Computed values

r²SCAN predicts that FrNb(PO4)2 (C2/m, #12) has a calculated least direct gap of 3.27 eV, a calculated band gap with spin-orbit coupling of 3.13 eV and a calculated least direct gap with spin-orbit coupling of 3.25 eV.